According to GGA-PBEsol, CoSn2I6 (C2/m) has a net moment of 0.33 μB per atom.